## wurtzite GaN in P63mc, As on N's site next to F on N's site, in its lowest form at each charge
HSE results
remark: not checked against measurements
defect relaxation volume for q = 0: 22.6 Å³
strain derivative of the formation energy in charge state 0 under tensile biaxial strain in the (001) plane: -352 meV/%
lowest slope of formation energy vs. tensile strain among defect orientations, uniaxial stress along [100], charge 0: -191 meV/%
rate of change of the formation energy with uniaxial-stress tensile strain along [100], q = 0, highest value over orientations: -14 meV/%

## HBr/β-Mo2N(001) (mixed Mo/N termination)
RPBE//rev-vdW-DF2 results
remark: the same calculation in rev-vdW-DF2 missed its lab check; some starts fell apart, so it may be short-lived
adsorbate binding energy (negative = attractive): -0.05 eV

## the Mo adatom on bcc Mo(110), ideal cut
r²SCAN + transition-state theory with r²SCAN vibrations results
remark: this method missed its lab check
log10 of the in-plane defect diffusivity perpendicular to [001] in cm²/s at 300 °C: -7.6
base-10 logarithm of the surface mass-transport diffusivity δD (cm³/s) perpendicular to [001] at 100 °C: -33.6
base-10 logarithm of the surface mass-transport diffusivity δD (cm³/s) perpendicular to [001] at 300 °C: -25.3
base-10 logarithm of the surface mass-transport diffusivity δD (cm³/s) perpendicular to [001] at 400 °C: -23.0

## amorphous In-Zn oxide (In:Zn = 1:3), Zn atom (bonded to 4 O; 3.36 Å from the defect) at an O vacancy holding two H (charge 0; as two H on metals; the missing O was bonded to 1 In and 3 Zn; nearest metals Zn at 1.9 Å, Zn at 2.1 Å, Zn at 2.2 Å, In at 2.3 Å and Zn at 3.0 Å)
LAK on r²SCAN geometries results
remark: such values missed their lab check; a learned potential made the glass
C_Q(⁶⁷Zn): 20.0 MHz

## SiO2(101) (α-cristobalite, single SiOH: 4.9 nm⁻²), O atom (in Cl3H2HfO3Ti; bonded to H and Hf; accepting an H bond from O) of the adsorbed product of the step Hf-O-H* + TiCl4 → Hf-O-TiCl3* + HCl (earlier: HfCl4 binds at O-H and loses Cl as HCl, then H2O replaces the grafted group's Cl with OH, releasing HCl (three times)), adsorbate coverage of 0.61 per nm²
r²SCAN ΔSCF on r²SCAN+rVV10 geometries results
remark: its lab check passed, but had no case like this; the product may have lower forms
O 1s binding energy (referenced to the vacuum level of the adsorbate-free surface, calibrated to one measured line): 538.19 eV
O 1s relative binding energy (substrate line set to zero): 0.22 eV
initial-state term of ΔE_B(O 1s) relative to the substrate line: 0.30 eV
ΔBE_final(O 1s) vs. substrate peak: -0.08 eV

## dissociative electron attachment to gas-phase GeF(OH) forming OH⁻ and GeF
PBE0-D3(BJ)//ωB97X-D3(BJ) results
remark: not checked against measurements
thermodynamic threshold (T = 0 K): 2.92 eV

## clean Ru(0001), reaction MoO2Cl2 → MoO2Cl2* (between the inhibitors) at a full inhibitor layer of trimethoxy(propyl)silane (bound by Si(nPr)(OMe)3 → SiC6H15O3* + ½ H2; 1.9 per nm²), 1.57 nm² of surface per supercell
rev-vdW-DF2//r²SCAN+rVV10 results
remark: not checked against measurements; the inhibitors move aside, over an unknown barrier
ΔE_r for forming the adsorbed products from the non-interacting reactants: -1.52 eV

## gas-phase bond cleavage in CFBr⁻ yielding CF + Br⁻
ωB97M-V//ωB97X-D3(BJ) results
remark: not checked against measurements
energy of dissociation at 0 K: 0.68 eV

## heavily gallium-doped SiGe (F-43m, 1.5×10²¹ dopant atoms/cm³ on 6.25% of the silicon sites), ordered alloy phase, periodic dopants in the neutral charge state, undoped r2SCAN lattice vectors, spin-orbit effects omitted
r²SCAN results
remark: not checked against measurements
host-core-aligned shift of the valence band maximum (VBM) with doping: 0.191 eV
VBM spectral weight: 95 %
VBM weight on Ga: 5.6 %
conduction-band shift ΔE_c relative to the undoped crystal, aligned at the host cores: 0.111 eV
retained spectral weight at the conduction band minimum (CBM): 98 %
Ga-projected weight of the conduction-band edge: 2.5 %

## wet-etch step in which liquid water breaks the Si-C bond of Si(OH)3-CH2SiH3 (cluster model for SiC or SiCO), pure water, 3 explicit water molecules added, via the associative pathway
r²SCAN-D4/SMD//B3LYP-D4 results
remark: this method missed its lab check; in ωB97M-V/SMD it lies below a neighboring minimum, so is no barrier from that side
G(TS1) − ΣG(isolated reactants) at 25 °C (Si–O bond formation and 2 H transfers): 91.6 kJ mol⁻¹

## (NH2 + H)/AlN(10-10) at full coverage (one NH2 atop each surface Al, one H atop each surface N), band of the bend of NH bonded to Al and Mo (mixed with the antisymmetric Mo-O stretch of O bonded to Mo; one mode per cell) at the reacting site after the step N-H* + MoO2Cl2 → N-MoO2Cl* + HCl, computational cell 0.9 nm² in area
GGA-PBEsol results
remark: not checked against measurements; the product may have lower forms
out-of-plane IR intensity per cell: 90 km/mol

## hydrogenated amorphous silicon carbonitride (a-SiCN:H, 39 at.% H, Si36N22C28H54 cell), reaction Si-CH3 + H2 → Si-H + CH4 of one molecule with one Si-CH3 bond, for one 1.87 Å Si–C bond selected for low transition-state energy, attacked Si coordinated by 2 N and 2 C, leaving C by 3 H and 1 Si, at 109°, 110° and 114° to the breaking bond
r²SCAN+rVV10 results
remark: the glass is a bond-switching model
ZPE correction to the energy of the reactant complex (relative to the isolated molecule and pristine glass): 0.05 eV
ZPVE correction to the reaction energy (free molecule and guest-free glass as reactants, by-product released to the gas phase): 0.17 eV

## gaseous MoCpH(CO), name: carbonyl(cyclopentadienyl)hydridomolybdenum
ωB97M-V//ωB97X-D3(BJ) results
remark: a ground state's spin is unsure
Mo 4d AO contribution to the excess-electron MO (optimized anion): 66 %
C 2p AO contribution to the excess-electron MO (optimized anion): 17 %
O 2p AO contribution to the excess-electron MO (optimized anion): 13 %
r.m.s. radius of the attached electron's orbital in the geometry-optimised anion: 1.7 Å

## indium triphosphide (InP3) in R-3m, crystal structure from r2SCAN
HSE results
ρ₀λ product along a (constant mean free path approximation): 135 ×10⁻¹⁶ Ω m²
ρ₀λ product along c (constant mean free path approximation): 117 ×10⁻¹⁶ Ω m²
ρλ (constant λ, from direction-averaged σ): 128 ×10⁻¹⁶ Ω m²

## gaseous GeCl3(NC4H8), NC4H8: pyrrolidino
PBE0-D3(BJ) results
molecular dipole: 3.11 D
energy of the highest occupied molecular orbital: -7.27 eV
calculated HOMO-LUMO separation: 5.79 eV
ZPE correction to the electronic energy: 325.8 kJ mol⁻¹
S°(298 K): 447 J/(mol K)
harmonic wavenumber of the strongest infrared band: 449 1/cm

## rutile titania, interstitial silver atom (Ag_i), chemical potentials referenced to the elemental phases
HSE results
remark: a lower state may be missing; the guest may have taken a host atom's site; not checked against measurements
E_form at the VBM (q = +2): 0.01 eV